Ru(0001), with a quarter layer of O in hcp hollows (2×2), C atom (bonded to H, 2 C and Ru; one of 9 alike) of intact adsorbed RuCp2, coverage 0.99 per nm²; RPBE ΔSCF on r²SCAN+rVV10 geometries (remark: its lab check passed, but had no case like this; the hole is probably overscreened in this small cell; a charge-transfer final state, so the main line may lie higher); C 1s BE (vs. E<sub>F</sub>, one-point calibration to experiment) 284.90 eV
α-cristobalite SiO<sub>2</sub>(101) surface with 4.9 single silanol groups per nm², C atom (in C6H17HfN2O2; bonded to 3 H and N; one of 2 alike) of the adsorbed product of the step O-Hf(NEtMe)3* + H2O2 → O-Hf(NEtMe)2(OOH)* + HNEtMe (earlier: Hf(NEtMe)4 binds at O-H and loses NEtMe as HNEtMe), coverage = 0.61/nm2; r²SCAN ΔSCF on r²SCAN+rVV10 geometries (remark: its lab check passed, but had no case like this; the product may have lower forms); C 1s binding energy (referenced to the vacuum level of the adsorbate-free surface, calibrated to one measured line) 290.62 eV
amorphous HfO<sub>2</sub> bearing 6.7 OH groups per square nanometer, C atom (bonded to 3 F and C; C-F 1.33 to 1.35 Å, C-C 1.54 Å) of intact adsorbed hexafluoroacetylacetone (enol), coverage = 0.84/nm2; HSE06 ΔSCF on r²SCAN+rVV10 geometries (remark: its lab check passed, but had no case like this; one small patch, and a learned potential made the glass; at best metastable, as a reacted form is lower; a bond of the surface opens); C 1s binding energy (referenced to the vacuum level of the adsorbate-free surface, calibrated to one measured line) 297.41 eV
Si(100)-(2×1), with one H on each dimer atom, C atom (in C7H10Ru; bonded to H, 2 C and Ru; one of 4 alike) of the adsorbed product of the step Si-H* + Ru(EtCp)(dmpd) → Si-Ru(EtCp)* + Hdmpd (dmpd = 2,4-dimethylpentadienyl), coverage 0.85 per nm²; HSE06 ΔSCF on r²SCAN+rVV10 geometries (remark: its lab check passed, but had no case like this; the product may have lower forms); C 1s binding energy (referenced to the vacuum level of the adsorbate-free surface, calibrated to one measured line) 289.83 eV
clean Mo(110), C atom (in C2H6Al; bonded to 3 H and Al, and to Mo of the surface) of reacted AlMe2Cl (split into C2H6Al (on Mo) and Cl (on Mo)), coverage = 0.89/nm2; r²SCAN ΔSCF on r²SCAN+rVV10 geometries (remark: its lab check passed, but had no case like this; other products may be lower); C 1s BE (vs. E<sub>F</sub>, one-point calibration to experiment) 283.38 eV